When N on Al's site in wurtzite AlN (P63mc) (charge -2, spin 1, about Cs symmetry, nucleus: Al with 4 N at 1.88 to 1.89 Å, 4.47 Å from the atom with the most spin, mean of 2 alike) is calculated with HSE (remark: the isotropic part lacks core polarization), the a_iso(²⁷Al) is 2.45 MHz and the ²⁷Al dipolar hyperfine coupling b (A∥ = a_iso + 2b) is 0.38 MHz.
We ran DD-PBE0 on HSE06 geometries on Fe on Al's site in α-Al2O3 (R-3c) (charge +2, spin 3/2, about C3 symmetry, nucleus: Al with 6 O at 1.82 to 2.03 Å, 2.68 Å from the atom with the most spin) (remark: the isotropic part lacks core polarization) and found that its a_iso(²⁷Al) is 1.95 MHz and its ²⁷Al dipolar hyperfine coupling b (A∥ = a_iso + 2b) is 1.14 MHz.